r²SCAN+rVV10 gives monoclinic tantalum trisulfide in No. 11 a bulk elastic modulus of 48 GPa.
DFT (r2SCAN) predicts that AgPdF4 in No. 140 has an Ag 4d electron count per atom (filled states) of 9.8, an EF-referenced center of mass of the occupied Ag 4d partial DOS of -1.01 eV, a Pd 4d electron count per atom (filled states) of 8.0, an EF-referenced center of mass of the occupied Pd 4d partial DOS of -2.90 eV, a F 2p electron count per atom (filled states) of 5.6 and an EF-referenced center of mass of the occupied F 2p partial DOS of -4.28 eV.
DFT (r2SCAN) gives Ba2Pt4Sn3As in No. 115 a lightness in the CIE L*a*b* color space of 80, a CIELAB red-green coordinate a* of 0.00, a CIELAB b* of 18 and a C* of 18.
DFT (r2SCAN) gives Pr2(C2O4)(HPO3)2·4H2O in No. 2 a Pugh ratio (K/G) of 2.02, a longitudinal elastic wave velocity (vl) of 4.64 km/s, a S-wave velocity VS of 2.53 km/s, a Debye sound velocity vD of 2.83 km/s, a Debye temperature (ΘD) of 374 K and a lower limit of lattice thermal conductivity of 1.1 W/(m K).
r²SCAN+rVV10 gives La3ScTe6 in Pnnm a formation energy relative to the convex hull of 0.0 meV/atom, a cohesive energy (E_coh) of 4.98 eV per atom, a mass per unit volume of 6.29 g/cc and a SOC-corrected formation energy of -1.782 eV per atom.
DFT (r2SCAN) predicts that Mn2AuC in No. 194 has a bare intraband plasma frequency ħω_p of 2.32 eV, a smallest principal value of unscreened ħω_p of 1.84 eV, an energy of the lowest-lying plasmon of 10.92 eV, a negative of the ratio of the real to the imaginary part of the permittivity at 633 nm of 0.24, an αs (opaque sample) of 40 % and a luminous transmittance of a 10 nm thick film of 26 %.
r²SCAN+rVV10 predicts that the 119Sn Mössbauer spectrum of SnBr4·5H2O in No. 15 has a Sn Mössbauer shift δ (w.r.t. CaSnO3 or SnO2) of 0.73 mm/s, a Mössbauer quadrupole splitting of tin of 0.32 mm/s, a Vzz(Sn) of -3.87 ×10²¹ V/m² and a tin electric field gradient (EFG) asymmetry parameter of 0.23.
r²SCAN+rVV10 predicts that CaCl2·4H2O in P-1 has a hole eff. mass (14° from [011]) of 1.7 mₑ, a hole eff. mass (5° from [01−1]) of 8.5 mₑ and a hole effective mass at 5 degrees from the direction perpendicular to the bc plane of 36 mₑ.